Calculated properties

orthorhombic AlLiSi2O6 (Aea2); r²SCAN; ρ 2.47 g cm⁻³; cohesive energy of the solid 6.17 eV/atom [measured: AlLiSi2O6 (spodumene (clinopyroxene), C2/c): density 3.176 g/cm³ (X-ray density)]
tetragonal GaMn2LiN (P4/mmm); r²SCAN; ρ 5.56 g cm⁻³; ΔE vs. competing phases -26 meV/atom; cohesive energy of the solid 3.62 eV/atom; electronic DOS g(E_F) 0.34 per eV per atom
tetragonal Sc3LaBa2O8 (P4mm); PBE; ρ 5.26 g cm⁻³; cohesive energy of the solid 6.44 eV/atom
CsNiO2 (I-42d); r²SCAN; ρ 5.30 g cm⁻³; ΔE vs. competing phases 94 meV/atom; cohesive energy of the solid 3.99 eV/atom
tetragonal Ni3Tl4Cl10 (I4/mmm); r2SCAN+U+rVV10; ρ 5.57 g cm⁻³; ΔE vs. competing phases 26 meV/atom
cubic NiCs2Cl6 (Fm-3m); r2SCAN+rVV10; ρ 3.52 g cm⁻³; ΔE vs. competing phases 3 meV/atom; cohesive energy of the solid 3.12 eV/atom
Sm2Zn6Sb7 (R-3m); r²SCAN; ρ 6.18 g cm⁻³; ΔE vs. competing phases 19 meV/atom; electronic DOS g(E_F) 0.16 per eV per atom
tetragonal Cu2CaO2 (I-42d); r²SCAN; ρ 4.34 g cm⁻³; ΔE vs. competing phases 105 meV/atom; cohesive energy of the solid 4.61 eV/atom
triclinic WCsF6 (P-1); r2SCAN+U; ρ 4.95 g cm⁻³; ΔE vs. competing phases -54 meV/atom
wolframite-type gallium tantalate (P2/c); PBE; ρ 7.94 g cm⁻³; ΔE vs. competing phases 17 meV/atom; cohesive energy of the solid 6.28 eV/atom
hexagonal Ta5B3C (P63/mcm); r²SCAN; ρ 14.33 g cm⁻³; ΔE vs. competing phases 282 meV/atom; cohesive energy of the solid 7.87 eV/atom; electronic DOS g(E_F) 0.20 per eV per atom
Sc2Co3Si (P63/mmc); r²SCAN; ρ 5.90 g cm⁻³; ΔE vs. competing phases 15 meV/atom; cohesive energy of the solid 5.00 eV/atom; electronic DOS g(E_F) 0.68 per eV per atom